r2SCAN+rVV10 predicts that tetragonal LiGaSnS$_{4}$ (#82) has a calculated band gap of 2.54 eV. r2SCAN meta-GGA predicts that tetragonal NaMgBN$_{2}$ (#119) has a calculated band gap of 2.64 eV. r2SCAN+rVV10 gives trigonal Tl$_{2}$TiF$_{6}$ (#164) a calculated band gap of 3.91 eV. HSE06 hybrid DFT predicts that monoclinic NbOCl$_{2}$ (niobium(IV) oxychloride) (#5) has a calculated band gap of 1.82 eV.